DFT results

* Ti6Rh5Pt [Immm]: r2SCAN meta-GGA ρλ along the worst axis 13.2 ×10⁻¹⁶ Ω m²
* La6CoRu [R-3]: r2SCAN meta-GGA ρλ along the worst axis 29.5 ×10⁻¹⁶ Ω m²
* LaTaCo [P4/nmm]: r2SCAN meta-GGA ρλ along the worst axis 11.7 ×10⁻¹⁶ Ω m²
* YTaFe [P4/nmm]: r2SCAN meta-GGA ρλ along the worst axis 41.0 ×10⁻¹⁶ Ω m²
* Ta6WRh [I4/mmm]: r2SCAN meta-GGA ρλ along the worst axis 18.7 ×10⁻¹⁶ Ω m²
* Ca2HfTiP4 [P2/m]: r2SCAN meta-GGA ρλ along the worst axis 73.1 ×10⁻¹⁶ Ω m²
* Ti4SnSe8 [R-3m]: r2SCAN meta-GGA ρλ along the worst axis 230 ×10⁻¹⁶ Ω m², transport spin polarization Pt 92 %
* HfTi2Fe9 [R-3m]: r2SCAN meta-GGA ρλ along the worst axis 25.2 ×10⁻¹⁶ Ω m², transport spin polarization Pt 16 %
* Ca5Si4 [C2/m]: r2SCAN meta-GGA ρλ along the worst axis 118 ×10⁻¹⁶ Ω m²
* Ti4TaC5 [I4/m]: r2SCAN meta-GGA ρλ along the worst axis 14.6 ×10⁻¹⁶ Ω m²
* InRh2Te3 [P-3m1]: r2SCAN meta-GGA ρλ along the worst axis 31.8 ×10⁻¹⁶ Ω m²
* TbRh3B2 [P6/mmm]: r2SCAN meta-GGA ρλ along the worst axis 28.1 ×10⁻¹⁶ Ω m²